(331)-oriented Y2NiRh surface [Fm-3m], without spin polarization; GGA-PBEsol; WF 3.19 eV